{"formula": "m-hafnium dioxide", "case": "carbon incorporated on the oxygen sublattice (CO), on the O site with 3 Hf neighbours at a mean 2.08 Å, net spin 1 μB at charge +3 and 0 μB at charge +2", "xc": "HISS", "remark": "it has rearranged away from the named sites; one charge is never the lowest (negative U); the spin is unsure; the host also self-traps holes; such values missed their lab check", "vertical emission energy if radiative (hole capture at charge +2) [eV]": 2.32, "vertical photoionization energy (hole release from charge +3) [eV]": 4.80}
{"formula": "diamond cubic Si", "sg": "Fd-3m", "case": "In on Si's site next to a vacancy of Si, net spin 1 μB at charge 0 and 2 μB at charge -1", "xc": "HSE06", "remark": "it has rearranged away from the named sites; the spin is unsure; such energies were too low in their lab check", "vertical emission energy if radiative (electron capture at charge 0) [eV]": 0.51, "vertical photoionization energy (electron release from charge -1) [eV]": 0.58, "vertical emission energy if radiative (hole capture at charge -1) [eV]": 0.56, "vertical photoionization energy (hole release from charge 0) [eV]": 0.63}
{"formula": "β-trisilicon tetranitride", "case": "yttrium incorporated on the silicon sublattice (YSi), net spin 1 μB at charge 0 and 0 μB at charge -1", "xc": "HISS", "remark": "such values missed their lab check", "vertical emission energy if radiative (electron capture at charge 0) [eV]": 4.58, "vertical photoionization energy (electron release from charge -1) [eV]": 6.43, "vertical emission energy if radiative (hole capture at charge -1) [eV]": 0.20, "vertical photoionization energy (hole release from charge 0) [eV]": 2.04}
{"formula": "indium gallium zinc oxide", "sg": "P2/m, monoclinic", "case": "hydrogen-oxygen pair (H_i–O_i), with its cations ordered, net spin 1 μB at charge +2 and 0 μB at charge +1, in a metastable form at charge +1", "xc": "HSE06", "remark": "the pair isn't bound at some charges; such energies were too low in their lab check", "vertical emission energy if radiative (electron capture at charge +2) [eV]": 0.94, "vertical photoionization energy (hole release from charge +2) [eV]": 2.08}
{"formula": "4H-carborundum", "case": "oxygen-vacancy pair (OC–VSi), on the hexagonal site of C and the quasi-cubic site of Si, net spin 1 μB at charge +1 and 2 μB at charge 0", "xc": "HISS", "remark": "may be a broken-symmetry spin state; such values missed their lab check", "vertical emission energy if radiative (electron capture at charge +1) [eV]": 1.86, "vertical photoionization energy (electron release from charge 0) [eV]": 2.54, "vertical emission energy if radiative (hole capture at charge 0) [eV]": 1.14, "vertical photoionization energy (hole release from charge +1) [eV]": 1.83}
{"formula": "bixbyite indium sesquioxide", "case": "oxygen self-interstitial (O_i), net spin 1 μB at charge +1 and 0 μB at charge 0", "xc": "DD-r²SCAN", "remark": "such values missed their lab check", "vertical emission energy if radiative (electron capture at charge +1) [eV]": 0.48, "vertical photoionization energy (electron release from charge 0) [eV]": 3.31}
{"formula": "zinc-blende ZnSe", "sg": "F-43m", "case": "Ni on Zn's site, net spin 2 μB at charge 0 and 1 μB at charge -1", "xc": "r2SCAN", "remark": "such energies were too low in their lab check", "vertical emission energy if radiative (electron capture at charge 0) [eV]": 0.17, "vertical photoionization energy (electron release from charge -1) [eV]": 0.56, "vertical emission energy if radiative (hole capture at charge -1) [eV]": 1.32, "vertical photoionization energy (hole release from charge 0) [eV]": 1.70}
{"formula": "m-zirconium oxide", "case": "mercury incorporated on the zirconium sublattice (HgZr), net spin 1 μB at charge -3 and 0 μB at charge -4", "xc": "HSE06", "remark": "one charge is never the lowest (negative U); it has rearranged away from the named sites; the host also self-traps holes; such energies were too low in their lab check", "vertical emission energy if radiative (hole capture at charge -4) [eV]": 2.43}